Relaxed structures from a DFT study of the aqueous cleavage of the Si-O bond of Si(OH)F2-OSiH3 (a cluster model of SiO2) by water (helped by H3PO4); 3 further explicit waters

They can include metastable forms and fragments. Learned potentials proposed many of the starting structures.

An intermediate (2 F, 15 H, 10 O, 1 P and 2 Si atoms, singlet), relaxed in B3LYP-D4 in a continuum of water:
30
pbc="F F F"
O -2.282 1.89 -0.262
Si -1.107 1.973 0.928
F -0.381 3.419 1.224
F -2.268 2.355 2.119
O 0.135 1.605 -0.267
Si 0.902 2.661 -1.296
O 2.159 -3.729 1.195
O 0.939 -0.742 -0.651
P -0.117 -1.885 -0.622
O 0.586 -3.243 -0.657
O -1.041 -1.846 -1.847
O -0.934 -1.737 0.698
O -2.198 0.271 -2.4
O -0.664 0.59 1.789
O 2.811 -1.139 1.556
H -3.187 2.048 0.047
H 1.43 1.85 -2.418
H 2.029 3.343 -0.616
H -0.05 3.671 -1.811
H 2.449 -2.813 1.462
H 1.705 -4.101 1.968
H 0.586 0.228 -0.48
H 1.245 -3.485 0.155
H -1.537 -0.92 -2.078
H -1.717 0.739 -3.101
H -2.21 0.889 -1.618
H -1.125 0.512 2.64
H -0.831 -0.841 1.175
H 2.246 -0.832 0.82
H 2.426 -0.73 2.347

The products' complex (2 F, 15 H, 10 O, 1 P and 2 Si atoms, singlet), relaxed in B3LYP-D4 in a continuum of water:
30
pbc="F F F"
O 0.955 -0.547 -2.466
Si 2.233 -0.144 -1.583
F 3.026 -1.376 -0.934
F 3.275 0.363 -2.701
O 0.552 -1.205 0.27
Si 0.951 -2.431 1.301
O 2.099 1.099 -0.558
O -2.118 1.574 -1.225
P -1.27 2.05 -0.009
O -0.978 0.975 0.988
O -2.168 3.231 0.524
O 0.03 2.765 -0.527
O -2.734 -1.283 0.651
O -1.679 -0.896 -1.814
O 1.687 1.25 2.002
H 0.069 -0.754 -2.08
H 2.034 -2.027 2.235
H -0.233 -2.84 2.101
H 1.412 -3.564 0.47
H 2.045 1.012 0.447
H 0.834 2.175 -0.62
H -1.957 0.611 -1.528
H -0.014 -0.459 0.573
H -1.783 3.75 1.252
H -2.462 -2.011 1.229
H -2.224 -0.507 0.963
H -2.052 -1.265 -0.97
H -2.204 -1.269 -2.539
H 0.712 1.173 1.932
H 1.961 0.549 2.613
